With r²SCAN+U, we obtain for LaBi4Fe5O15 (P1, no. 1) a total magnetic moment per atom of 0.00 μ_B/atom.
With r²SCAN+rVV10, we obtain for Na3NpTi2Te6 (C2/m, no. 12) a total magnetic moment per atom of 0.50 μ_B/atom.
Calculations on V2OF5 (P1, no. 1) with r²SCAN+U yield a total magnetic moment per atom of 0.00 μ_B/atom.
With DFT (r2SCAN), we obtain for Na2TcO4 (Fd-3m, no. 227) a total magnetic moment per atom of 0.14 μ_B/atom.
With r²SCAN+U, we obtain for BiV5O10 (P1) a total magnetic moment per atom of 0.44 μ_B/atom.
Calculations on RbIn2TiI6 (P1, no. 1) with r²SCAN+U+rVV10 yield a total magnetic moment per atom of 0.10 μ_B/atom.
With DFT (r2SCAN), we obtain for BaCu(PO4)Cl (P2_12_12_1, no. 19) a total magnetic moment per atom of 0.00 μ_B/atom.
Calculations on NaPu(PO4)2 (C2/m, no. 12) with r²SCAN+U yield a total magnetic moment per atom of 0.25 μ_B/atom.